Computed values

1. orthorhombic MnSeO₄ (space group #62): r2SCAN+U magnetic moment 0.00 μB/atom